DFT results

| formula | symmetry | method | result |
|---|---|---|---|
| Ta₂TeSe₂ | #12 | r2SCAN+rVV10 | formation energy -0.69 eV/atom |
| AsTeSe4 | C2/m | r2SCAN+rVV10 | mean Bader basin volume (As) 16.6 Å³; mean Bader basin volume (Te) 21.2 Å³; mean Bader basin volume (Se) 28.1 Å³ |
| LiGaSnF₆ | #149 | r2SCAN meta-GGA | formation energy -2.79 eV/atom |
| Au₂InAsSe₄ | #1 | r2SCAN+rVV10 | formation energy -0.16 eV/atom |
| YSnF₇ | #14 | r2SCAN shifted to the HSE06 gap | refractive index at 589 nm (at 17° from c) 1.46; refractive index at 589 nm (along b) 1.46; refractive index at 589 nm (at 11° from a) 1.47 |
| RbBePaSe4 | P21/m | r2SCAN+rVV10 | mean Bader basin volume (Rb) 28.0 Å³; mean Bader basin volume (Be) 2.2 Å³; mean Bader basin volume (Pa) 20.0 Å³; mean Bader basin volume (Se) 33.6 Å³ |
| RhPt₉In₂ | #123 | r2SCAN meta-GGA | volume 15.8 Å³/atom |
| Pd9InBi2 | P4/mmm | r2SCAN meta-GGA | field gradient Vzz (In) 0.00 ×10²¹ V/m²; field gradient Vzz (Bi) 4.11 ×10²¹ V/m²; field gradient's asymmetry (Bi) 0.00; quadrupole coupling size (Bi) 41.9 MHz; highest NQR line (Bi) 6.98 MHz |
| Ti₆NbRu₅ | #71 | r2SCAN meta-GGA | formation energy -0.65 eV/atom |
| CdInF₃ | #12 | r2SCAN + spin-orbit coupling | r2SCAN gap with the coupling 0.96 eV |
| CsThSe₂F | #11 | r2SCAN+rVV10 | mean Bader charge (Cs) 0.85 e; mean Bader charge (Th) 2.40 e; mean Bader charge (Se) -1.23 e; mean Bader charge (F) -0.79 e |
| K₂LiBi | #63 | r2SCAN+rVV10 shifted to the HSE06 gap | refractive index at 589 nm (along a) 3.48; refractive index at 589 nm (along b) 3.78; refractive index at 589 nm (along c) 3.79 |
| PtAuTe3 | P21/m | r2SCAN+rVV10 | formation energy -0.19 eV/atom |
| Ba₃NiTa₂O₉ | #164 | r2SCAN+U shifted to the HSE06 gap | refractive index at 589 nm (across c) 2.13; refractive index at 589 nm (along c) 2.12 |
| CH3CeO7S | P41 | r2SCAN+U | calculated least direct gap 2.03 eV |
| ZrMnRh2 | Fm-3m | r2SCAN meta-GGA | interband ε2 (0.5 eV) 51; interband ε2 (0.75 eV) 43; interband ε2 (1 eV) 36; interband ε2 (1.25 eV) 35; interband ε2 (1.5 eV) 23; interband ε2 (2 eV) 17 |
| Ag₂ThF₆ | #71 | r2SCAN + spin-orbit coupling | r2SCAN gap with the coupling 2.64 eV |
| Ba₃Al₂Bi₄ | #15 | r2SCAN+rVV10 | hydrostatic bulk modulus 31.7 GPa |
| Ba₂AlSbAs | #11 | r2SCAN+rVV10 | calculated band gap 0.00 eV |
| Sc₃Ni₁₁Si₄ | #194 | r2SCAN meta-GGA | mean Bader basin volume (Sc) 9.9 Å³; mean Bader basin volume (Ni) 12.8 Å³; mean Bader basin volume (Si) 13.0 Å³ |
| SrFeAl4 | Pmma | r2SCAN meta-GGA | mean Bader charge (Sr) 1.28 e; mean Bader charge (Fe) -3.83 e; mean Bader charge (Al) 0.64 e |
| FePd₆Te | #123 | r2SCAN meta-GGA | magnetic moment 0.57 μB/atom |
| NaCaAsO4 | Pnma | r2SCAN shifted to the HSE06 gap | onset of direct absorption at 1 per μm 6.16 eV; calculated onset above band gap 0.45 eV; onset of direct absorption at 10 per μm 6.76 eV; direct absorption at 589 nm 0.00 per μm; efficiency of an ideal solar cell 0.5 μm thick by direct absorption 0.0 % |
| Pd₄Ag | #71 | r2SCAN meta-GGA | electrons per atom (filled shells, Pd 4d) 9.3; band centre from the Fermi level (filled shells, Pd 4d) -2.33 eV; electrons per atom (filled shells, Ag 4d) 9.8; band centre from the Fermi level (filled shells, Ag 4d) -4.21 eV |